{"compound": "gas-phase ion-pair formation e⁻ + CoCl2(NHMe2) → CoCl(NHMe2)⁺ + Cl⁻ + e⁻", "method": "CCSD(T)//ωB97X-D3(BJ)", "remark": "not checked against measurements", "thermochemical threshold at 0 K [eV]": 7.34}